First-principles data

At the r2SCAN+rVV10 level, an O atom (bonded to C and Si, and to Si of the surface; O-C 1.43 Å, O-Si 1.85 Å, O-surface Si 1.87 Å) of intact adsorbed Si(nPr)(OMe)3 on dried non-crystalline SiO₂ with strained, surface-exposed Si and free OH at an areal density of 1.4 nm⁻² (surface coverage 0.69 nm⁻²) (remark: one small patch, and a learned potential made the glass; the surface is metastable, as it has a lower form) shows a height z (z = 0 at the top heavy atom of the adsorbate-free surface) of 0.8 Å.
At the r2SCAN+rVV10 level, a Mo atom (bonded to 2 O and 2 Cl, and to 2 O of the surface) of intact adsorbed MoO2Cl2 on amorphous HfO2 with 6.7 OH per nm² (coverage 0.84 per nm²) (remark: one small patch, and a learned potential made the glass) shows a height z (z = 0 at the top heavy atom of the adsorbate-free surface) of 0.0 Å.
According to r2SCAN+rVV10, a Zr atom (in C9H17N2Zr; bonded to 2 N and 5 C, and to 3 Ir of the surface) of reacted ZrCp(NMe2)3 (split into C9H17N2Zr (on Ir) and C2H6N (on Ir)) on pristine Ir(111) (surface coverage 0.98 nm⁻²) (remark: other products may be lower) has a height z (z = 0 at the top heavy atom of the adsorbate-free surface) of 2.4 Å.
According to r2SCAN+rVV10, an O atom (in C8H10O2Ru; bonded to C, and to Ti of the surface; O-C 1.19 Å, O-surface Ti 2.24 Å) of the adsorbed product of the step Ru(dmbd)(CO)3 → Ru(dmbd)(CO)2* + CO* (dmbd = 2,3-dimethylbutadiene) on bare TiN(100) (coverage 0.86 per nm²) (remark: the product may have lower forms) has a height z (z = 0 at the top heavy atom of the adsorbate-free surface) of 2.2 Å.
At the r2SCAN+rVV10 level, a Cl atom (bonded to Ti, and to Al of the surface; Cl-Ti 2.37 Å, Cl-surface Al 2.51 Å) of intact adsorbed TiCl4 on amorphous Al₂O₃ bearing 7.2 fluorine atoms per square nanometer (surface coverage 0.90 nm⁻²) (remark: one small patch, and a learned potential made the glass; the surface is metastable, as it has a lower form; partly dissociated, with a bond stretched by over 18%; a bond of the surface opens) shows a height z (z = 0 at the top heavy atom of the adsorbate-free surface) of -0.9 Å.
At the r2SCAN+rVV10 level, an F atom (bonded to W, and to Al of the surface; F-W 2.18 Å, F-surface Al 1.86 Å; one of 2 alike) of intact adsorbed WF6 on pristine RuAl(110) (surface coverage 1.00 nm⁻²) (remark: partly dissociated, with a bond stretched by over 18%; at best metastable, as a reacted form is lower) shows a height z (z = 0 at the top heavy atom of the adsorbate-free surface) of 1.9 Å.
At the r2SCAN+rVV10 level, an N atom (in C8H24N4Ta; bonded to 2 C and Ta, and to Mo of the surface; N-C 1.45 to 1.47 Å, N-Ta 2.35 Å, N-surface Mo 2.19 Å) of reacted Ta(NMe2)5 (split into C8H24N4Ta (on Mo) and C2H6N (on Mo)) on pristine Mo(110) (surface coverage 0.89 nm⁻²) (remark: other products may be lower) shows a height z (z = 0 at the top heavy atom of the adsorbate-free surface) of 2.3 Å.
At the r2SCAN+rVV10 level, a Cl atom (in Cl3Si; bonded to Si; Cl-Si 1.98 Å; one of 2 alike) of reacted SiCl4 (split into Cl3Si (on F) and Cl (on Al)) on (0001) surface of AlN with three fluorine atoms for every four outermost aluminum atoms (surface coverage 1.00 nm⁻²) (remark: the slab has an unscreened polarization field; other products may be lower) shows a height z (z = 0 at the top heavy atom of the adsorbate-free surface) of 2.4 Å.